1. HfSn₂O₆ (space group R3̄, rhombohedral), pressurized to 2 GPa: HSE06+D3(BJ) (remark: without LO-TO splitting) highest Γ-point phonon frequency 644 cm^-1
2. TaHfInC (space group P3̄m1, trigonal): HSE06 formation enthalpy -0.67 eV per atom
3. KCuSe (space group P6₃/mmc, hexagonal): OFR2 formation enthalpy -0.73 eV per atom
4. LaYInAl (space group Imm2, orthorhombic): r²SCAN+SOC volume per atom 27.2 A^3/atom
5. Sn₄PbS₂Se₃ (space group Imm2, orthorhombic), pressurized to 1 GPa: r2SCAN unit cell dimension a 4.177 angstrom, b-axis lattice constant 5.946 angstrom, lattice constant c 21.23 angstrom, density ρ 6.191 g/cm^3, average nearest-neighbor distance ⟨d_NN⟩ 2.851 angstrom, smallest first-neighbour distance of lead 2.949 angstrom
6. Ga₂ZnGeO₆ (space group R3, rhombohedral): r2SCAN formation enthalpy -1.90 eV per atom
7. Mo₃As₂P (space group R32, rhombohedral): PET-OMAD-S (machine-learned potential) formation enthalpy -0.43 eV per atom
8. Au₃GaAlSb₅ (space group R3m, rhombohedral): HSE06 theoretical bandgap energy 0.00 eV